Simulation summary

Calculations on Pd5Te6 (space group C2/m) with DFT (r2SCAN) yield a bulk modulus B of 60 GPa.
Calculations on strontium gallate (space group Pnma) with hybrid DFT (HSE06) yield a theoretical direct gap E_g^dir of 4.68 eV.
Calculations on Ti2TlC MAX phase with DFT (PBEsol) yield a theoretical band gap E_g of 0.00 eV.
With DFT (r2SCAN), we obtain for the (001) facet of MgTiRh (space group P4/nmm) a work function of 2.96 eV.
With rev-vdW-DF2, we obtain for the (0001) surface of 1T-TaS2 (space group P-3m1) a surface energy per unit area of 0.21 J/m².
With DFT (r2SCAN), we obtain for MgPt15 (space group Im-3m) (ISPIN = 1) a V/N of 15.3 A^3/atom.
Calculations on Na2Au (space group I4/mcm) with DFT (r2SCAN) yield an enthalpy of formation of -0.28 eV atom⁻¹.
Calculations on Mn3Co4Ga (space group Im-3m) with DFT (r2SCAN) yield an enthalpy of formation of -0.15 eV atom⁻¹.
With DFT (r2SCAN), we obtain for Rh3B (space group Cmcm) a V/N of 12.0 A^3/atom.
Calculations on the (001) facet of α-BaZn2As2 (space group Pnma) with RPBE (remark: on (001), next to As and Ba) yield an activation barrier E_a for dissociating gaseous H2 on the surface, calculated with the RPBE functional of 0.668 eV and a RPBE energy of the H2 dissociation transition state relative to the gas-phase molecule and clean surface of 0.67 eV.
With HSE06+D3, we obtain for KNaTe (space group Pnma) an enthalpy of formation of -1.19 eV atom⁻¹.
Calculations on the (100) facet of Ni2AlO4 (space group Fd-3m) with RPBE yield an energy of hydrogen adsorption with the revised Perdew–Burke–Ernzerhof (RPBE) functional of -0.82 eV.
With evGW0, we obtain for Cd3BeTe4 (space group P-43m) a theoretical band gap E_g of 2.49 eV.
With DFT (r2SCAN), we obtain for Sr2AlO4 (space group I4/mmm) a bulk modulus B of 126 GPa.
Calculations on zinc metagermanate ilmenite with the study of doping limits (r2SCAN, against HSE06's band edges) yield an n-type doping limit (E_CBM − E_F) of 0.16 eV and an E_F − E_V at the p-type doping limit of 1.80 eV.
With RPBE, we obtain for the (10-12) facet of VFe3Al2 (space group P-3m1) an energy of carbon adsorption with the revised Perdew–Burke–Ernzerhof (RPBE) functional of 1.01 eV, an energy of oxygen adsorption with the revised Perdew–Burke–Ernzerhof (RPBE) functional of -1.33 eV and a RPBE adsorption energy difference E_ads(C) − E_ads(O) of 2.34 eV.
Calculations on Sr16Ge15SiO48 (space group Fm-3m) with r2SCANh yield a magnetic moment per atom of 0.00 μ_B/atom.
Calculations on the (112) surface of YCuSb2 (space group P4/nmm) with the study of adsorption in HSE06+D4 (starting from r2SCAN's structures) yield an adsorption energy of hydrogen from HSE06 with the D4 dispersion correction of -0.18 eV.
With DFT (r2SCAN), we obtain for SrBiSbO6 (space group P312) a G of 43 GPa and a modulus of elasticity in tension of 112 GPa.
With QSGW with the vertex, we obtain for Zn4Se3S (space group R3m) a bandgap E_g (QSGW + vertex) of 3.05 eV and a minimum vertical gap E_g,dir at the vertex-corrected QSGW level of 3.05 eV.
Calculations on the (102) facet of T′-lanthanum copper oxide with DFT (r2SCAN) yield a surface energy per unit area of 0.97 J/m².
With r2SCAN+rVV10, we obtain for the (10-10) facet of Hf3Sn (space group P63/mmc) a surface energy per unit area of 1.80 J/m².
Calculations on Zr3AlN (space group Pm-3m) with r2SCAN+rVV10 yield a magnetic moment per atom of 0.00 μ_B/atom.
Calculations on SrAgGe2 (space group Pnma) with DFT (r2SCAN) yield a G of 31 GPa and a modulus of elasticity in tension of 80 GPa.